Simulation summary

rhombohedral lithium rhodium hydride LiRhH2 (No. 166)
functional: r²SCAN
net spin moment: 0.00 μB/atom